First-principles data

- Li3Ba2TaN4 (space group C2/c, no. 15), p-type carriers: r²SCAN+SOC absolute Seebeck coefficient S(T = 300 K) at doping level N = 1e+18 cm⁻³ 725 uV/K, absolute Seebeck coefficient S(T = 300 K) at doping level N = 1e+19 cm⁻³ 527 uV/K, absolute Seebeck coefficient S(T = 300 K) at doping level N = 1e+20 cm⁻³ 331 uV/K, absolute Seebeck coefficient S(T = 300 K) at doping level N = 1e+21 cm⁻³ 152 uV/K
- lanthanum indate (space group Imma, no. 74), p-type carriers: r²SCAN+SOC absolute Seebeck coefficient S(T = 300 K) at doping level N = 1e+18 cm⁻³ 611 uV/K, absolute Seebeck coefficient S(T = 300 K) at doping level N = 1e+19 cm⁻³ 414 uV/K, absolute Seebeck coefficient S(T = 300 K) at doping level N = 1e+20 cm⁻³ 222 uV/K, absolute Seebeck coefficient S(T = 300 K) at doping level N = 1e+21 cm⁻³ 91 uV/K
- AgZnF3 (space group Pm-3m, no. 221), conduction-band electrons: r²SCAN+SOC absolute Seebeck coefficient S(T = 300 K) at doping level N = 1e+18 cm⁻³ -388 uV/K, absolute Seebeck coefficient S(T = 300 K) at doping level N = 1e+19 cm⁻³ -199 uV/K, absolute Seebeck coefficient S(T = 300 K) at doping level N = 1e+20 cm⁻³ -61 uV/K
- Hf2Ni2GaBi (space group I-42d, no. 122), p-type carriers: HSE06+SOC absolute Seebeck coefficient S(T = 300 K) at doping level N = 1e+18 cm⁻³ 560 uV/K, absolute Seebeck coefficient S(T = 300 K) at doping level N = 1e+19 cm⁻³ 366 uV/K, absolute Seebeck coefficient S(T = 300 K) at doping level N = 1e+20 cm⁻³ 193 uV/K, absolute Seebeck coefficient S(T = 300 K) at doping level N = 1e+21 cm⁻³ 57 uV/K
- BiIrS (space group P213, no. 198), conduction-band electrons: HSE06+SOC absolute Seebeck coefficient S(T = 300 K) at doping level N = 1e+18 cm⁻³ -546 uV/K, absolute Seebeck coefficient S(T = 300 K) at doping level N = 1e+19 cm⁻³ -351 uV/K, absolute Seebeck coefficient S(T = 300 K) at doping level N = 1e+20 cm⁻³ -182 uV/K, absolute Seebeck coefficient S(T = 300 K) at doping level N = 1e+21 cm⁻³ -91 uV/K
- AlV3O9 (space group C2/c, no. 15), conduction-band electrons: HSE06+SOC (remark: The electrons are so heavy that they may hop rather than move in bands, which the calculation assumes) absolute Seebeck coefficient S(T = 300 K) at doping level N = 1e+18 cm⁻³ -683 uV/K, absolute Seebeck coefficient S(T = 300 K) at doping level N = 1e+19 cm⁻³ -485 uV/K, absolute Seebeck coefficient S(T = 300 K) at doping level N = 1e+20 cm⁻³ -289 uV/K, absolute Seebeck coefficient S(T = 300 K) at doping level N = 1e+21 cm⁻³ -108 uV/K
- CsDyS2 (space group R-3m, no. 166), p-type carriers: r²SCAN+SOC absolute Seebeck coefficient S(T = 300 K) at doping level N = 1e+18 cm⁻³ 525 uV/K, absolute Seebeck coefficient S(T = 300 K) at doping level N = 1e+19 cm⁻³ 332 uV/K, absolute Seebeck coefficient S(T = 300 K) at doping level N = 1e+20 cm⁻³ 168 uV/K, absolute Seebeck coefficient S(T = 300 K) at doping level N = 1e+21 cm⁻³ 68 uV/K
- Ba3W2O9 (space group R-3c, no. 167), p-type carriers: r²SCAN+SOC (remark: The holes are so heavy that they may hop rather than move in bands, which the calculation assumes) absolute Seebeck coefficient S(T = 300 K) at doping level N = 1e+18 cm⁻³ 680 uV/K, absolute Seebeck coefficient S(T = 300 K) at doping level N = 1e+19 cm⁻³ 481 uV/K, absolute Seebeck coefficient S(T = 300 K) at doping level N = 1e+20 cm⁻³ 284 uV/K, absolute Seebeck coefficient S(T = 300 K) at doping level N = 1e+21 cm⁻³ 95 uV/K
- YSe2 (space group P21/c), holes: HSE06+SOC absolute Seebeck coefficient S(T = 300 K) at doping level N = 1e+18 cm⁻³ 544 uV/K, absolute Seebeck coefficient S(T = 300 K) at doping level N = 1e+19 cm⁻³ 346 uV/K, absolute Seebeck coefficient S(T = 300 K) at doping level N = 1e+20 cm⁻³ 152 uV/K, absolute Seebeck coefficient S(T = 300 K) at doping level N = 1e+21 cm⁻³ 20 uV/K
- BaCu2F8 (space group C2, no. 5), p-type carriers: r²SCAN+SOC (remark: The undoped crystal's own electrons and holes change the coefficient by 10 μV/K or more up to 10¹⁹ per cm³ at 900 K, and the second set's often at heavier doping and lower temperature too. Those values hang on the gap, and on giving electrons and holes the same relaxation time. r2SCAN usually makes a gap too narrow. HSE06 gives these bands a gap of 3.42 eV; The holes are so heavy that they may hop rather than move in bands, which the calculation assumes) absolute Seebeck coefficient S(T = 300 K) at doping level N = 1e+18 cm⁻³ 788 uV/K, absolute Seebeck coefficient S(T = 300 K) at doping level N = 1e+19 cm⁻³ 590 uV/K, absolute Seebeck coefficient S(T = 300 K) at doping level N = 1e+20 cm⁻³ 391 uV/K, absolute Seebeck coefficient S(T = 300 K) at doping level N = 1e+21 cm⁻³ 191 uV/K
- YHSe (space group P-6m2, no. 187), p-type carriers: r²SCAN+SOC absolute Seebeck coefficient S(T = 300 K) at doping level N = 1e+18 cm⁻³ 347 uV/K, absolute Seebeck coefficient S(T = 300 K) at doping level N = 1e+19 cm⁻³ 164 uV/K, absolute Seebeck coefficient S(T = 300 K) at doping level N = 1e+20 cm⁻³ 48 uV/K
- AgGa3As2Se2 (space group P-4m2), holes: r²SCAN+SOC (remark: The undoped crystal's own electrons and holes change the coefficient by 10 μV/K or more up to 10¹⁸ per cm³ at 600 K and up to 10¹⁹ at 900 K, and the second set's often at heavier doping and lower temperature too. Those values, of which some even have their sign reversed, hang on the gap, and on giving electrons and holes the same relaxation time. r2SCAN usually makes a gap too narrow. HSE06 gives these bands a gap of 0.87 eV) absolute Seebeck coefficient S(T = 300 K) at doping level N = 1e+18 cm⁻³ 474 uV/K, absolute Seebeck coefficient S(T = 300 K) at doping level N = 1e+19 cm⁻³ 297 uV/K, absolute Seebeck coefficient S(T = 300 K) at doping level N = 1e+20 cm⁻³ 157 uV/K, absolute Seebeck coefficient S(T = 300 K) at doping level N = 1e+21 cm⁻³ 60 uV/K